## pyrochlore cadmium osmate
r2SCAN meta-GGA results
mean Os spin magnetic moment including the spin polarization it induces: 2.19 μB

## Ru2RhPt [P4mm]
r2SCAN meta-GGA results
Ru 4d orbital occupancy per atom: 7.1
ruthenium 4d band centre (filled states only, Fermi level at zero): -3.20 eV
Rh 4d orbital occupancy per atom: 8.2
rhodium 4d band centre (filled states only, Fermi level at zero): -2.92 eV
Pt 5d orbital occupancy per atom: 8.9
platinum 5d band centre (filled states only, Fermi level at zero): -3.96 eV

## V6CrAl [Pm-3]
r2SCAN meta-GGA results
main component Vzz of the EFG tensor at V: 4.95 ×10²¹ V/m²
EFG asymmetry parameter η at the V site: 0.75
modulus of the vanadium nuclear quadrupole coupling e²Qq/h: 6.22 MHz
highest V NQR frequency: 1.25 MHz
main component Vzz of the EFG tensor at Cr: 0.00 ×10²¹ V/m²
main component Vzz of the EFG tensor at Al: 0.00 ×10²¹ V/m²

## C12H9BrCl3NO [P-1]
r²SCAN+rVV10 results
energy separation between the two highest valence bands: 0.01 eV

## YFeNi4 [P-6m2]
r2SCAN meta-GGA results
width of the hyperbolic region: 0.00 eV
mean imaginary part of the interband dielectric function from 800 to 2500 nm: 51

## Hf4GaSnC2 [P-6m2]
r2SCAN meta-GGA results
Hf 5d orbital occupancy per atom: 2.9
hafnium 5d band centre (filled states only, Fermi level at zero): -3.08 eV
Ga 4s orbital occupancy per atom: 1.2
gallium 4s band centre (filled states only, Fermi level at zero): -6.04 eV
Ga 4p orbital occupancy per atom: 2.2
gallium 4p band centre (filled states only, Fermi level at zero): -2.29 eV

## RbPaOCl4 [C2/m]
r²SCAN+rVV10 results
main component Vzz of the EFG tensor at Rb: 1.12 ×10²¹ V/m²
EFG asymmetry parameter η at the Rb site: 1
modulus of the rubidium nuclear quadrupole coupling e²Qq/h: 3.62 MHz
highest Rb NQR frequency: 2.09 MHz
main component Vzz of the EFG tensor at Pa: 30.4 ×10²¹ V/m²
EFG asymmetry parameter η at the Pa site: 0.99

## Ca5Ag2Sb [I4/mcm]
r2SCAN meta-GGA results
average Bader charge of Ca: 1.27 e
average Bader charge of Ag: -1.97 e
average Bader charge of Sb: -2.40 e

## Sc6Ir7Al16 [Fm-3m]
r2SCAN meta-GGA results
μ_0M_s: 0.023 T
degree of spin polarisation at the Fermi energy: 37 %

## Nb4C2PS [P-6m2]
r2SCAN meta-GGA results
average Bader volume of Nb: 12.1 Å³
average Bader volume of C: 11.7 Å³
average Bader volume of P: 18.8 Å³
average Bader volume of S: 19.2 Å³

## SmPd2Ga2 [I4/mmm]
r2SCAN meta-GGA results
shear modulus: 22.9 GPa
elastic modulus (E): 64.0 GPa
lateral contraction ratio ν: 0.40
ρ_calc: 8.97 g/cm3
bulk modulus B: 104 GPa
universal elastic anisotropy (AU): 2.1

## ZrInBi2 [P4/mmm]
r²SCAN+rVV10 results
average Bader volume of Zr: 18.0 Å³
average Bader volume of In: 24.4 Å³
average Bader volume of Bi: 30.9 Å³